Within PET-OMat-S (machine-learned potential), MgZnSSe (Pmm2) (+1% uniaxial strain along [001]) is found to have an energy relative to the unstrained cell of 0.326 meV/atom and a uniaxial stress, positive in tension of 0.438 GPa.